| formula | space group | method | remark | E_form [eV per atom] |
|---|---|---|---|---|
| PdNiGe4 | R-3m | DFT (r2SCAN) | - | -0.12 |
| HgMgSe2 | P3m1 | DFT-PBE | - | -0.74 |
| Mo2S3Te | P3m1 | DFT-PBE | doubtful: it includes the strain energy of another functional's geometry | -0.65 |
| SnGe2Si7 | R3m | DFT-PBEsol | - | 0.07 |